Calculated properties

Crystal, Space group, Functional, Volume [Å³/atom]
Sc2Zr6N7, Fm-3m, DFT-r2SCAN, 12.7